First-principles data

La2CuAuIn2Ga4 (Pmm2), 1 + 1 superlattice; DFT-r2SCAN; volume 21.4 Å³ per atom